Computed values

Calculations on ReF6 (R-3m) with r2SCAN+rVV10 yield an average volume per atom of 17.7 Å³/atom.
Calculations on Ta<sub>2</sub>Nb<sub>6</sub>Os<sub>7</sub>B<sub>2</sub> (#65) with r2SCAN yield an average volume per atom of 14.8 Å³/atom.